Computed values

crystal; space group; case; method; remark; result
tetragonal InGaAl2N4; P-42m, #111; point defect Hg_Al, 1 in 8; LDA; doubtful: the moment doesn't fit the electron count, so bands are partly filled on this k-mesh; "net spin magnetization integrated over the cell 0.765 μB; largest atomic spin magnetic moment 0.117 μB"
trigonal GeSi4C; P3m1, #156; point defect C_i^×, 24-atom cell; PBE; -; density of states N(E) averaged over approximately E_F ± 0.4 eV 0.197 states/eV per atom
trigonal Sc2VN3; P-3m1, #164; -; PET-MAD-S 1.6 (machine-learned potential); -; "arithmetic mean of the Voigt and Reuss shear moduli 168.8 GPa; Young's modulus E in the Hill approximation 411.6 GPa; elastic tensor component C11 466.4 GPa; elastic tensor component C12 145.9 GPa; elastic tensor component C13 127.9 GPa; elastic tensor component C33 460.8 GPa"
cubic ruthenium ditelluride; Pa-3, #205; point defect O_i^×, 24-atom cell, Te-rich; PBEsol; -; defect formation enthalpy ΔH_f 0.7 eV